| formula | case | functional | remark | ΔE_seg for the lowest-energy segregation site, bulk MoSi₂ substitutional reference (negative = attractive) [eV] |
|---|---|---|---|---|
| manganese substituting for molybdenum at the (211) twin boundary in C11b MoSi₂ | area per solute atom of 0.85 nm² | r2SCAN meta-GGA | not checked against measurements | -0.51 |